DFT results

LaY5Al4 (P4/mmm) was studied in MACE-MPA-0 (machine-learned potential), where its bulk elastic modulus equals 55 GPa.

Within optPBE-vdW, the (100) surface plane of Mg-Ir-Al compound Mg₂Ir₂Al (Immm) (film thickness 3.9 Å) is found to have a DOS within ~0.2 eV of EF of 1.251 states/eV per atom.

Within DFT (LDA), Co₂Ni₂PdPt₅Cu₆ (P1) is found to have a net magnetic moment μ of 0.3 Bohr magnetons per atom.

Within r2SCAN+rVV10, the Ni-Pd-Pt compound Ni₁₅PdPt₁₆ (I4/mmm) is found to have a DOS within ~0.4 eV of EF of 1.038 states/eV per atom, a spin polarization P close to the Fermi level of -57.03 % and a maximum site-projected spin moment of 0.996 μB.

Within DFT-r2SCAN, Ga on the Ge site (site 2 of 3) in Sn₂Ge₃Si₇ (Pm) (1 out of 6) is found to have a lattice constant a of 5.704 Å, a lattice parameter b of 3.999 Å, a lattice parameter c of 12.06 Å, an average distance from the impurity site to the 4 nearest atoms of 2.433 Å and an atomic volume change ΔΩ/Ω0 of 0.023 %.

Within DFT-r2SCAN, Bi on the S site (site 2 of 3) in Pb₆S₅Te (P3̄m1) (1 out of 15) (remark: doubtful: the moment doesn't fit the electron count, so bands are partly filled on this k-mesh) is found to have a calculated largest eigenvalue gap in the neighborhood of the Fermi level of 0.555 eV and a calculated HOMO-LUMO energy gap ΔEHL of 0.000 eV.

The (10-10) surface of Y2Fe3Al (P63/mmc) (4.5 Å film) was studied in DFT-HSE06, where its net magnetic moment μ equals 1.2 Bohr magnetons per atom.

Within vdW-DF, a sheet of Sc2Se3 (R-3m) (3 layers) is found to have a calculated min. direct gap of 1.950 eV. As measured, bulk Sc2Se3 (Fddd) has a band gap of 2.13 eV.

barium lead iodide (BaPbI) (R3̄m) was studied in SevenNet-l3i5+D3(BJ) (machine-learned potential) (remark: without LO-TO splitting), where its highest-frequency Γ mode without LO–TO splitting equals 102 cm-1.

A neutral Ga-on-Y antisite in Y-Ga-Al compound YGa₅Al (P4/mmm) (28-atom simulation cell) was studied in DFT (LDA), where its DOS within ~0.4 eV of EF equals 0.388 states/eV per atom.

Within DFT (LDA), the (11-20) surface of PbGeTeO6 (P312) (7.7 Å film) is found to have an electron affinity of 4.8 eV.

Within DFT-HSE06, N substituting for O in CaLa2O4 (Fd-3m) (1 in 32) is found to have a calculated HOMO-LUMO energy gap ΔEHL of 2.265 eV and a M_tot per cell of 1 μB.

A (11-20) film of BaTiF6 (about 7 Å thick, with Cl for the outermost F) was studied in DFT-HSE06, where its calculated min. direct gap equals 4.189 eV.

Within DFT-r2SCAN, Ni on the Ag site in barium silver antimonide (BaAgSb) (P6₃/mmc) (1 out of 8) is found to have a lattice constant a of 4.801 Å, a lattice parameter c of 9.453 Å, an average distance from the impurity site to the 3 nearest atoms of 2.620 Å and an atomic volume change ΔΩ/Ω0 of -1.211 %.

The (110) surface of Ta2MoGa (P4/mmm) (9.4 Å film) was studied in DFT-r2SCAN, where its work function Φ equals 4.9 eV.

The (100) surface of Hf2Nb3C2N3 (C2/m) (18.4 Å film) was studied in r2SCAN+SOC, where its DOS within ~0.2 eV of EF equals 0.395 states/eV per atom.

Within DFT-PBEsol, ScTlGeCl₆ (P312) is found to have a V/N of 29 Å3/atom.

The (100) surface of Ga3Al2P5 (C2) (17.2 Å film) was studied in HISS, where its calculated min. direct gap equals 2.215 eV.

Within DFT-PBEsol, neutral Cu at an interstitial site in NaAg₂SbBr₆ (R3) (30-atom simulation cell) is found to have a M_tot per cell of 1 μB and a maximum site-projected spin moment of 0.393 μB.

LaMn3Ge2 (P63/mmc) was studied in DFT-PBEsol, where its formation energy equals -0.3 eV/atom.

The (112̄0) surface plane of cobalt platinum nickel silicide (CoPtNiSi₃) (R3m) (film thickness 7.4 Å) was studied in DFT-PBEsol (remark: doubtful: the cells may differ in a second way, such as a distortion that only some of them made, so their differences needn't come from the stated change), where its work function Φ equals 4.9 eV.

The (101̄1) surface plane of Ag-Cu compound Ag₂Cu₃ (R3̄m) (film thickness 9.4 Å) was studied in vdW-DF-cx, where its calculated band gap Eg equals 0.0 eV.

A (001) film of Fe4Zn3 (about 10 Å thick ({100} on the underlying cubic axes)) was studied in PBEsol+SOC, where its work function Φ equals 4.0 eV.

Within DFT (LDA), Ni on the In site (4-fold site) in indium sulfide (In₃S₄) (Fd3̄m) (dopant: Ni, 16.7%) is found to have a spin polarization P close to the Fermi level of -54.76 %.

Within DFT (LDA), a neutral Ru vacancy (next to 3 Ga and 6 U) in U-Ru-Ga compound URuGa (P31m) (27-atom cell, chemical potentials of the pure elements) (remark: doubtful: it includes the strain energy of another functional's geometry) is found to have a formation enthalpy of 0.5 eV.

Within r2SCAN+rVV10, ordered MgIn₀.₇₅Ga₀.₂₅ (P4/mmm) is found to have a V/N of 21 Å3/atom.

Within MACE-MPA-0 (machine-learned potential), the (100) surface of FeCoPt (I4mm) (4.0 Å film) is found to have a specific surface energy of 2.2 J m-2.

Within DFT-r2SCAN, Te substituting for Ca in CaCuO2 (P4/mmm) (1 in 8) is found to have a DOS within ~0.4 eV of EF of 0.159 states/eV per atom.

Within DFT-PBEsol, the (0001) surface plane of Au-Ag compound Au₇Ag₂ (P3̄1m) (film thickness 14.2 Å) is found to have a DOS within ~0.2 eV of EF of 0.280 states/eV per atom.

Within EAM (force field), the Co-Al-Ag-Cu compound Co₆AlAgCu₆ (Pm) is found to have a bulk elastic modulus of 123 GPa.

the La-Cu-Al compound La₂Cu₃Al (P6₃/mmc) was studied in DFT-r2SCAN, where its V/N equals 19 Å3/atom.

Within DFT-r2SCAN, Mo on the Pt site (site 3 of 3) in PtS (platinum monosulfide) (P4₂/m) (1 out of 16) is found to have a substitution energy E_sub of 1.2 eV.